First-principles data

| Crystal | Space group | Case | measured | Method | Remark | Result |
|---|---|---|---|---|---|---|
| Pd2GeSi | No. 31 | (100) surface, 5.2 Å thick | - | DFT (PBEsol) | - | E_vac − EF 4.6 eV |
| W3S4Se2 | No. 8 | neutral S vacancy defect (site 3 of 4), 27-atom supercell, referenced to the pure elements | - | r2SCAN meta-GGA | doubtful: it includes the strain energy of another functional's geometry | E_f 3.3 eV |
| Tl4In4I3ClBr4 | No. 107 | - | - | DFT-LDA | doubtful: the cell and its end members may not have kept one structure | enthalpy of mixing ΔH_mix from the P4mm end members TlInClBr and TlInIBr 8.247 meV/atom |
| cubic ScN | - | (001) surface, 13.4 Å thick | - | DFT-LDA | - | density of electronic states g(E) within roughly 0.2 eV on either side of the Fermi level 0.019 states/eV per atom |
| ScInSiGeO7 | P1 | neutral Li interstitial, 33-atom cell, from the pure elements | - | SevenNet-0 (machine-learned potential) | - | E_f -1.3 eV |
| HfTiSiGeO8 | No. 119 | - | - | DFT (PBE) | doubtful | electron effective mass 5.00 m_0 |
| Ge2As2O | No. 36 | - | - | DFT (PBE) | doubtful | ⟨ε∞⟩ 12.15; zero-frequency electronic refractive index (directional average) 3.486 |
| AlBN2 | - | two-dimensional crystal | - | HSEsol | - | ionization energy 6.3 eV |
| CdZnSeTe | No. 160 | - | - | PBE+rVV10L | - | theoretical energy separation between the highest filled and lowest empty states 0.000 eV |
| BiInSe3 | No. 11 | two-dimensional crystal, 1-layer | - | PET-OMat-S+D3(BJ) (machine-learned potential) | - | formation enthalpy -0.4 eV/atom |
| In2CO | P3m1 | (11-20) surface, 5.5 Å film | - | DFT (PBE) | doubtful | E_vac − EF 4.7 eV |
| CaGa2As2 | No. 166 | (11-20) surface, 8.1 Å thick | - | rev-vdW-DF2 | - | EA 3.7 eV |
| Nb | - | (110) surface, 14.0 Å thick | bulk Nb (Im-3m): band gap 0 eV (a metal, no gap) | DFT-LDA | - | theoretical band gap 0.0 eV |
| Hg2ZnTe3 | C2 | Au substituting for Hg, 1 in 8 | - | DFT (PBEsol) | - | theoretical largest energy gap near the Fermi level 0.287 eV; theoretical energy separation between the highest filled and lowest empty states 0.000 eV |
| Cs2TeSeO8 | No. 119 | - | - | DFT (PBEsol) | doubtful: the cell and its end members may not have kept one structure | enthalpy of mixing ΔH_mix from the I41/amd end members CsSeO4 and CsTeO4 0.740 meV/atom |
| InGaSe2 | No. 186 | two-dimensional crystal, 3 monolayers | - | optB88-vdW | doubtful | EA 5.1 eV |